Computed values

- NaLiRa2F6 (space group Fm-3m): r2SCAN+rVV10 cell volume per atom 14.1 Å³/atom
- Cd(NH3)2Br2 (space group Cmm2): r2SCAN+rVV10 cell volume per atom 13.3 Å³/atom